Computed values

[DFT (r2SCAN)] NaRhSe2 in R3m, Cl dopant on a Se site (Cl_{Se}) (site 1 of 2), 7.14% Cl substitution: lattice constant a = 3.768 Å, lattice constant c = 20.07 Å, mean distance from the doped site to its 3 nearest neighbours = 2.706 Å, change in volume per atom = -0.264 %
[DFT (r2SCAN)] Y4PtAl3 in Pmm2: lattice constant a = 3.883 Å, lattice constant b = 4.411 Å, lattice constant c = 11.29 Å
[DFT (r2SCAN)] Mg2CuGaS4 in I-42m, Se dopant on a S site (Se_{S}), substituted fraction x = 1/16: lattice constant a = 5.512 Å, lattice constant c = 10.95 Å, mean distance from the doped site to its 4 nearest neighbours = 2.478 Å, change in volume per atom = 0.977 %
[DFT (r2SCAN)] BaZnInGa2 in Imm2: lattice constant a = 4.569 Å, lattice constant b = 4.589 Å, lattice constant c = 11.35 Å, density = 6.377 g/cm³, mean distance to the nearest neighbour = 2.824 Å, shortest distance between two atoms = 2.578 Å
[DFT (r2SCAN)] Y3Pt2Ni in P4/mmm: lattice constant a = 3.449 Å
[DFT (r2SCAN)] Cr4TiSe8 in P-3m1, As dopant on a Se site (As_{Se}) (4-fold site), substituted fraction x = 1/16: lattice constant a = 7.229 Å, lattice constant c = 5.921 Å, mean distance from the doped site to its 4 nearest neighbours = 2.550 Å, change in volume per atom = -0.913 %
[DFT (r2SCAN)] ordered In0.5Al0.5Sb in Cm: lattice constant a = 6.413 Å, lattice constant b = 5.640 Å, lattice constant c = 6.416 Å
[DFT (r2SCAN)] alpha-Ga4GeO8 in C2/m, Mo dopant on a Ga site (Mo_{Ga}) (4-fold site), 25% Mo substitution: lattice constant a = 12.08 Å, lattice constant b = 2.907 Å, lattice constant c = 9.867 Å, mean distance from the doped site to its 4 nearest neighbours = 1.996 Å, change in volume per atom = 0.911 %
[DFT (r2SCAN)] RbTl2TaSe4 in I-42m: lattice constant a = 7.956 Å, lattice constant c = 8.374 Å, density = 6.210 g/cm³, mean distance to the nearest neighbour = 2.743 Å, mean distance from Ta to its 4 nearest neighbours = 2.405 Å
[DFT (r2SCAN)] HfTi2N3 in P-1: lattice constant a = 3.077 Å, lattice constant b = 5.341 Å, lattice constant c = 8.105 Å
[DFT (r2SCAN)] rhombohedral lanthanum gallate in R-3c, Sr dopant on a La site (Sr_{La}), substituted fraction x = 1/8: lattice constant a = 5.537 Å, lattice constant c = 13.32 Å, mean distance from the doped site to its 3 nearest neighbours = 2.507 Å, change in volume per atom = -0.030 %
[DFT-PBEsol] AgZn2MnS4 in I-42m, Br dopant on a S site (Br_{S}), substituted fraction x = 1/16: lattice constant a = 5.370 Å, lattice constant c = 11.21 Å, mean distance from the doped site to its 4 nearest neighbours = 2.656 Å, change in volume per atom = 2.168 %